## missing O atom near the interface of a HfO₂ film on Si(001), 0.3 Å into the amorphous HfO2 from interface 1, the upper (001) face of Si against HfO2
HISS results
remark: one site in one model; shallow levels aren't counted; the defect moves or rebonds away from this site; a nearby site is lower
charge state of lowest formation energy over the whole Si band gap: 0.00 e

## interface model 3 of SiO₂ on Si(001), Si dangling bond (backed by three Si, a centre of the Pb family) with P in place of the Si near the interface, 0.9 Å into the Si from interface 1
r2SCAN results
remark: one site in one model; shallow levels aren't counted
charge state of lowest formation energy over the whole Si band gap: 0.00 e

## Si dangling bond (backed by two N and one O) with added OH near the interface of Si4O5N2 on Si(001), 4.1 Å into the amorphous Si4O5N2 from interface 1
HISS results
remark: one site in one model; shallow levels aren't counted; a lower structure may be missing
charge state of lowest formation energy over the whole Si band gap: 0.00 e

## nitrogen dangling bond (two silicon neighbors) with added hydrogen close to the interface between Si₃N₄ and (001) silicon, 3.4 Å into the amorphous Si3N4 from interface 1
r2SCAN results
remark: one site in one model; shallow levels aren't counted; a lower structure may be missing
charge state of lowest formation energy over the whole Si band gap: 0.00 e

## O vacancy near an interface of the HfO₂/SiO₂/Si(110) stack, 1.0 Å into the amorphous SiO2 from interface 2, the first interface of SiO2 with HfO2, at a site bonded to 2 Hf + 1 Si
r2SCAN results
remark: one site in one model; shallow levels aren't counted
charge state of lowest formation energy over the whole Si band gap: 0.00 e

## interstitial H atom near the interface of a Si₂N₂O layer on Si(001), 4.5 Å into the amorphous Si2N2O from interface 2, bonded to 1 N at charge +1, bonded to 2 Si at charge -1
r2SCAN results
remark: one site in one model; shallow levels aren't counted; its depth differs with its charge
charge state of lowest formation energy over the whole Si band gap: 1 e

## Si dangling bond (Si_3≡Si•) with added H near the Al₂O₃/Si(001) interface, 0.6 Å into the Si from interface 2, the lower (001) face of Si against Al2O3
HSE06 results
remark: one site in one model; shallow levels aren't counted; a lower structure may be missing
charge state of lowest formation energy over the whole Si band gap: 0.00 e

## O vacancy near an interface of the Hf₀.₅Zr₀.₅O₂/SiO₂/Si(001) stack, 0.1 Å into the amorphous SiO2 from interface 1, the upper (001) face of Si against SiO2, at a site bonded to 2 Si
r2SCAN results
remark: one site in one model; shallow levels aren't counted
charge state of lowest formation energy over the whole Si band gap: 0.00 e